DFT results

Formula, Symmetry, Case, Functional, ¹⁴N A-tensor eigenvalue of smallest magnitude [MHz], ¹⁴N A-tensor eigenvalue of intermediate magnitude [MHz], Largest-magnitude principal value of the ¹⁴N hyperfine tensor [MHz], Part of the ¹⁴N hyperfine constant a_iso due to core-electron spin polarization [MHz]
wurtzite AlN, P63mc, "complex of a scandium-on-aluminum substitution and a calcium-on-aluminum substitution (Sc_Al–Ca_Al), charge 0, spin 1/2, about C1 symmetry, nucleus: N with 4 Al at 1.86 to 1.90 Å, 2.79 Å from the atom with the most spin", HSE06, 0.44, 0.46, 9.93, -3.00